{"compound": "CuPtAgAl", "space_group": "F-43m", "method": "LDA", "volume [Å^3/atom]": 14.0}
{"compound": "Mn6CAs2", "space_group": "P-31m", "system": "at 10 gigapascals", "method": "PBEsol", "volume [Å^3/atom]": 11.2}
{"compound": "Ca2Co3As4", "space_group": "P4mm", "method": "PBEsol", "volume [Å^3/atom]": 16.7}
{"compound": "Sc3SiS2", "space_group": "Immm", "system": "-1% biaxial strain in the (001) plane", "method": "r2SCAN+D3(BJ)", "volume [Å^3/atom]": 18.1}